Simulation summary

formula, space group, theory, result
KPr(SO4)2, P-1, r²SCAN, electron Frohlich coupling 10.8; hole Frohlich coupling 16.5; mean longitudinal polar phonon 47 meV
NaBa2IO6, Fm-3m, r²SCAN, electron Frohlich coupling 2.82; electron polaron binding 132 meV; electron polaron mass 0.92 m_e; hole Frohlich coupling 6.36; mean longitudinal polar phonon 45 meV
WZnMg₂N₄, "I4̄2m, tetragonal", r²SCAN, electron Frohlich coupling 1.05; electron polaron binding 81 meV; electron polaron mass 0.68 m_e; mean longitudinal polar phonon 75 meV
ScBiSe₃, "P2₁/m, monoclinic", r2SCAN+rVV10 and r2SCAN, electron Frohlich coupling 1.33; electron polaron binding 31 meV; electron polaron mass 0.79 m_e; hole Frohlich coupling 1.25; hole polaron binding 29 meV; hole polaron mass 0.69 m_e